First-principles data

crystal & space group & functional & remark & energy of mixing from Ni3PtN and Cr3PtN in the Pm-3m structure [meV/atom] \\
\hline
Cr2NiPtN & P4/mmm & PET-OMat-S (machine-learned potential) & doubtful: the cell and its end members may not have kept one structure & 19.82 \\